| crystal | symmetry | method | result |
|---|---|---|---|
| C15H5BBr6F2N2 | C2/c | r2SCAN+rVV10 | magnitude of C_Q(N) 2.34 MHz; highest NQR transition frequency for N 2.11 MHz; electric field gradient V_zz at F 14.8 ×10²¹ V/m²; asymmetry parameter η of the F EFG tensor 0.06 |
| elpasolite Cs2NaCeF6 | - | r2SCAN+U | Ce atomic magnetic moment μ(Ce) 0.93 μ_B |